First-principles data

LDA on r²SCAN+rVV10 geometries run on freestanding (001)-oriented HfO₂ thin film 8 cation layers thick, cut from the ferroelectric orthorhombic Pca2_1 phase, without surface passivation, polar axis along [001], surfaces designated by the film's polarization as cut (remark: not checked against measurements; the film left that phase as it relaxed, and what it became depends on the search) finished: surface excess energy per unit area relative to the parent crystal, averaged over both sides = 1.755 J/m2, relative energy ΔE referenced to monoclinic P21/c bulk = 407.3 meV per cation, vacuum level offset ΔE_vac (positive polar face minus negative polar face) = 0.00 eV